First-principles data

| compound | functional | remark | result |
|---|---|---|---|
| 2% biaxially tensile-strained free-standing ML 2H-WSe2 containing one Re_W defect | rev-vdW-DF2 | a lower bound, as the guest's own compounds aren't counted; not checked against measurements | E^f[D^0] at the W-rich limit, with hcp Re as the Re reservoir 1.48 eV; E^f[D^0] at the Se-rich limit, with hcp Re as the Re reservoir 0.03 eV |
| cross-layer Cl_SV_S complex in suspended monolayer 2H-WS2 | r²SCAN+rVV10 | a lower bound, as the guest's own compounds aren't counted; not checked against measurements | formation energy in charge state 0, W-rich conditions, with Cl in equilibrium with Cl2 gas 1.42 eV; formation energy in charge state 0, S-rich conditions, with Cl in equilibrium with Cl2 gas 3.96 eV |